Computed values

Within PBEsol ΔSCF on r2SCAN+rVV10 geometries, a Cl atom (bonded to 3 Mo of the surface) of reacted TaCl5 (split into Cl4Ta (on Mo and O) and Cl (on Mo)) on Mo(110)-(2×1)-O (θ = 1/2, 3-fold hollow sites) (θ = 0.89 nm⁻²) (remark: not checked against measurements; other products may be lower) is found to have a Cl 2p3/2 XPS chemical shift (work function of the adsorbate-free surface added) from the average of the chemically distinct Cl atoms bonded to Ta in gas-phase TaCl₅ of -1.80 eV.
A Cl atom (in Cl3MoO; bonded to Mo, and to Ir of the surface; Cl-Mo 2.38 Å, Cl-surface Ir 2.42 Å) of reacted MoOCl4 (split into Cl3MoO (on Ir) and Cl (on Ir)) on pristine Ir(111) (θ = 0.98 nm⁻²) was studied in RPBE ΔSCF on r2SCAN+rVV10 geometries (remark: not checked against measurements; other products may be lower), where its ΔE_B(Cl 2p3/2) relative to Mo-bonded Cl in MoOCl₄ gas with the surface's pre-adsorption work function added equals -1.67 eV.
A Cl atom (in Cl4Si2; bonded to Si; one of 2 alike) of reacted Si2Cl6 (split into Cl4Si2 (on Hf and O) and 2 × Cl (on Hf)) on bare monoclinic-phase HfO₂ (1̄11) substrate (θ = 0.76 nm⁻²) was studied in PBEsol ΔSCF on r2SCAN+rVV10 geometries (remark: not checked against measurements; other products may be lower), where its ΔBE(Cl 2p3/2) vs. Cl bonded to Si in Si₂Cl₆(g) equals -0.91 eV.
Within r2SCAN ΔSCF on r2SCAN+rVV10 geometries, a Cl atom (in ClMoO2; bonded to Mo) of the adsorbed product of the step Si-H* + MoO2Cl2 → Si-MoO2Cl* + HCl on Si(111) surface with each outermost Si atom capped by one H atom (θ = 0.87 nm⁻²) (remark: not checked against measurements; the product may have lower forms; less sure, as electrons probably drifted into a level that the hole pulls down) is found to have a ΔBE(Cl 2p3/2) vs. Cl bonded to Mo in MoO₂Cl₂(g) of -2.43 eV and a final-state term of ΔBE(Cl 2p3/2) vs. gas-phase MoO₂Cl₂ (reference Cl bonded to Mo) of -1.83 eV.